Simulation summary

Co₃Al₂GeO₈ (space group Imm2, No. 44) (-0.75% axial strain in the [100] direction) was studied in PET-OMat-S (machine-learned potential), where its volume equals 10.2 Å³/atom. Hg₂MgZnS₄ (space group P3m1, No. 156) (P3m1 ordering, 20% unlike pairs) was studied in PBEsol, where its energy relative to the P3m1 order with 40% unlike pairs equals -1.448 meV/atom.